We ran r²SCAN on an In atom (neighbours O at 2.13, 2.14, 2.16, 2.19, 2.25 and 2.39 Å; nearest metal In at 2.98 Å; 5.56 Å from the defect) at an O vacancy holding one H (charge 0; as H on metal; the missing O was bonded to 1 In and 2 Zn; nearest metals Zn at 1.8 Å, Zn at 2.2 Å, Zn at 2.8 Å, In at 3.0 Å and Zn at 3.3 Å) in amorphous In-Ga-Zn-O (In:Ga:Zn = 1:1:2) (remark: a learned potential made the glass; it may ionize in a larger cell; this form is never the stable one in HSE06) and found that its net s spin on the atom (in its PAW sphere) is 0.007 electrons, its net p spin on the atom (in its PAW sphere) is 0.002 electrons and its net d spin on the atom (in its PAW sphere) is 0.001 electrons.
We ran HSE06 on r2SCAN geometries on an O atom (neighbours Ga at 1.87 Å (which has 3 O), Ga at 2.08 Å (6 O), In at 2.19 Å (5 O), In at 2.39 Å (6 O); 2.68 Å from the defect) at an O vacancy (charge +1; the missing O was bonded to 2 In and 1 Ga; nearest metals Ga at 1.8 Å, In at 2.2 Å, In at 2.6 Å, In at 3.2 Å and In at 3.4 Å) in In-Ga-O in the amorphous phase (In:Ga at. ratio 2:1) (remark: a learned potential made the glass; it may ionize in a larger cell; this form is never the stable one in HSE06) and found that its net s spin on the atom (in its PAW sphere) is 0.008 electrons and its net p spin on the atom (in its PAW sphere) is 0.042 electrons.
When an O atom (neighbours Ga at 1.90 Å (which has 5 O), Zn at 1.98 Å (5 O), In at 2.10 Å (4 O); H at 2.25 Å; 2.25 Å from the defect) at an O vacancy holding two H (charge +1; as two H on metals; the missing O was bonded to 2 In, 1 Ga and 1 Zn; nearest metals In at 2.1 Å, Zn at 2.2 Å, Ga at 2.3 Å, In at 2.7 Å and Zn at 3.1 Å) in glassy InGaZnO4 is calculated with HSE06 on r2SCAN geometries (remark: a learned potential made the glass; the structure isn't a minimum in HSE06; this form is never the stable one in HSE06), the net s spin on the atom (in its PAW sphere) is 0.006 electrons and the net p spin on the atom (in its PAW sphere) is 0.094 electrons.
When an O atom (neighbours Ga at 1.87 Å (which has 4 O), Ga at 1.88 Å (3 O), Ga at 2.05 Å (5 O); 3.03 Å from the defect) at an O vacancy (charge +1; the missing O was bonded to 2 Ga; nearest metals Ga at 1.7 Å, Ga at 1.9 Å, Ga at 2.6 Å, In at 3.3 Å and In at 3.6 Å) in In-Ga-O in the amorphous phase (In:Ga at. ratio 1:2) is calculated with LAK on r2SCAN geometries (remark: a learned potential made the glass; this form is never the stable one in HSE06), the net s spin on the atom (in its PAW sphere) is 0.004 electrons and the net p spin on the atom (in its PAW sphere) is 0.078 electrons.